First-principles data

r²SCAN on HSE06 geometries gives Ga substituting for Al adjacent to Mg substituting for Al in AlN (charge 0, spin 1/2, about Cs symmetry) a net spin on all the Al atoms of -0.01 electrons, a net spin on all the Ga atoms of -0.01 electrons, a net spin on all the Mg atoms of 0.02 electrons and a net spin on all the N atoms of 0.99 electrons. DD-PBE0 on HSE06 geometries predicts that Ni on Al's site in α-Al2O3 (space group R-3c) (charge -1, spin 1, about C3 symmetry) has a net spin on all the Al atoms of 0.00 electrons, a net spin on all the Ni atoms of 1.75 electrons and a net spin on all the O atoms of 0.25 electrons.